r²SCAN+rVV10 run on 3-hexyne adsorbed on Si(100)-(2×1), with one H on each dimer atom, coverage 0.85 per nm², reacted: 2 of its C on 1 Si, inserted into a surface bond, and in the surface 1 Si-Si bond opened (remark: not checked against measurements; other products may be lower) finished: reactive adsorption energy from the gas (negative if exothermic) = -1.90 eV